First-principles data

the BeCdSe2 (100) surface [#31] (film thickness 9.7 Å) was studied in HISS (remark: doubtful: it includes the strain energy of another functional's geometry), where its E_surf equals 0.32 J m-2.